Calculations on a bilayer of CdI₂-prototype ZnCl₂ with antiparallel layers sliding from the AbC AcB to the AbC BaC stacking (sites lettered from the bottom, anions in capitals) with HSE06-D3(BJ) on r2SCAN+rVV10 geometries (remark: not checked against measurements) yield a change in the electrostatic potential offset (upper vacuum plateau minus lower) of 5.2 mV and a switchable 2D polarization (half the absolute change in out-of-plane dipole moment per unit area) of 0.023 pC/m.
Calculations on an O atom (bonded to 1 In and 3 Ga; 2.70 Å from the defect) at interstitial H (charge +1; as a hydroxyl; nearest metals Ga at 2.5 Å, In at 2.6 Å, Ga at 2.6 Å, In at 2.6 Å and Ga at 2.7 Å) in amorphous indium-gallium oxide (1:5 In:Ga) with LAK on r2SCAN geometries (remark: such values missed their lab check; a learned potential made the glass) yield a C_Q(¹⁷O) of 2.95 MHz.
With optB88-vdW//rev-vdW-DF2, we obtain for the reaction Ni(iPr-dad)2* → Ni(iPr-dad)* + iPr-dad* on Ni/Si-terminated NiSi(111) precovered with 3.9 I per nm² (1.54 nm² cell, iPr-dad: 1,4-diisopropyl-1,4-diazabutadiene) (remark: the same calculation in rev-vdW-DF2 missed its lab check on clean surfaces' barriers; a lower path may have been missed) an activation energy from the adsorbed reactant of 0.91 eV.
With DD-RSH-CAM, we obtain for vanadium on the gallium site in CuAu-ordered AlAs₂Ga (space group P4̄m2) (an ordered alloy) (remark: this method missed its lab check on levels) a PL FWHM (300 K, hole capture, initial charge -1) of 0.27 eV.
With r2SCAN+rVV10, we obtain for the band of the N-C stretch of CH2 bonded to C and N (mixed with the antisymmetric Si-N stretch of N bonded to two C and two Si; the 3rd highest in wavenumber of 3 such; one mode per cell) at the reacting site after the step Hf(NEtMe)4 → Hf(NEtMe)3* + NEtMe* on adsorbate-free α-quartz SiO₂(0001) closed by ≡Si-O-Si≡ bridges (1.4 nm² cell) (remark: the product may have lower forms) an average length of the bonds undergoing the stretching vibration of 1.563 Å and a Cartesian IFC between the bonded atoms in the bond direction of 6.3 eV/Å².
Calculations on a surface As atom (bonded to 2 Ga and In, and to O of the adsorbate; 0.6 Å below the adsorbate-free surface's top heavy atom) beside intact adsorbed O3 on In₀.₅Ga₀.₅As(110) (clean surface) (coverage 0.69 per nm²) with r2SCAN+rVV10 (remark: the alloy is an ordered stand-in; at best metastable, as a reacted form is lower) yield a distance from As to its nearest bonded Ga neighbour of 2.49 Å, a longest As–Ga bond length of 2.50 Å, an arsenic–indium bond length of 2.68 Å and a surface–adsorbate As–O bond length of 1.85 Å.
Calculations on an O atom (neighbours Ga at 1.89 Å (which has 4 O), Ga at 1.94 Å (5 O), Zn at 1.99 Å (3 O), Zn at 2.18 Å (4 O); 2.5 Å from the defect) at an O vacancy (charge 0; the missing O was bonded to 1 Ga and 3 Zn; nearest metals Zn at 1.5 Å, Ga at 1.7 Å, Zn at 1.8 Å, Zn at 2.5 Å and Ga at 3.3 Å) in amorphous gallium-zinc oxide (1:1 Ga:Zn) with LAK with a full core hole on r2SCAN geometries (remark: such values missed their lab check; a learned potential made the glass) yield an O K-edge absorption onset shift relative to the same atom without the defect of -0.04 eV and an E_centroid(with defect) − E_centroid(without defect) for the same atom's O K-edge absorption of 0.00 eV.
With RPBE//rev-vdW-DF2, we obtain for the reaction Al(CH3CH(CH2)CH3)(iPr-amd)* → Al(CH3CH(CH2)CH3)* + iPr-amd* on Al-terminated Ni2Al3(10-11) (iPr-amd: N,N'-diisopropylacetamidinate) an activation energy from the adsorbed reactant of 0.70 eV.
Calculations on centrosymmetric orthorhombic (Pbcn) HfO₂ with Al dopants on 6.25% and Ta dopants on 6.25% of the metal sites (clamped to the polar phase's (001) plane at 0% biaxial strain, in its own lowest orientation, one quasi-random Hf28Al2Ta2O64 cell) with HSE06 on r2SCAN+rVV10 geometries (remark: not checked against measurements) yield a total energy difference with respect to the Pca2_1 ferroelectric film of -14.3 meV per formula unit.
Calculations on the gas-phase protolysis TaHCp2(OH)2 + H2O → TaCp2(OH)3 + H2 with transition-state theory with Eckart tunneling on ωB97M-V//ωB97X-D3(BJ) (remark: this method missed its lab check on rates) yield a log10 of the per-collision reaction probability at 100 °C in the high-pressure limit of -14.7, a log10 of the per-collision reaction probability at 200 °C in the high-pressure limit of -12.6, a log10 of the per-collision reaction probability at 300 °C in the high-pressure limit of -11.1 and a log10 of the per-collision reaction probability at 400 °C in the high-pressure limit of -10.0.
Calculations on a Ti atom (bonded to 6 N at 2.08 to 2.37 Å; bonded to the added N; in the electrode's outer plane) at N on O's site (2.4 Å into the amorphous HfO2 from the electrode's outer plane) in a stack of amorphous HfO2 between TiN(001) electrodes with PBEsol ΔSCF on r2SCAN geometries (remark: atoms' shifts narrowly missed their lab check; one small model of the interface; the stack has a lower, rebuilt form; includes a wider rearrangement of the stack) yield a ΔEB(Ti 2p) relative to the same atom in the defect-free system of -0.08 eV, a ΔEB^initial(Ti 2p) vs. the same atom without the defect of -0.07 eV and a core-hole screening contribution to the Ti 2p shift with respect to the same atom in the absence of the defect of -0.01 eV.
Calculations on a Hf atom (in H2HfO2; bonded to 2 O, and to 3 O of the surface) of the adsorbed product of the step O-H* + O-Hf(OH)3* → (O)2Hf(OH)2* + H2O (earlier: HfCl4 binds at O-H and loses Cl as HCl, then H2O replaces the grafted group's Cl with OH, releasing HCl (three times)) on hydroxyl-terminated α-Al₂O₃(0001) at a bridging OH coverage of 15.3 nm⁻² (coverage 0.73 per nm²) with r2SCAN on r2SCAN+rVV10 geometries (remark: the product may have lower forms) yield a Bader electrons gained by the adsorbate upon core-hole creation (overestimates the charge transfer) of 0.55.